Computed values

crystal, space group, theory, magnetization M [Bohr magnetons per atom]
ZnMnWO₆, P4₂nm, r2SCAN+U, 0.0
RaGdCuTe₃, Cmcm, r2SCAN+rVV10, 0.0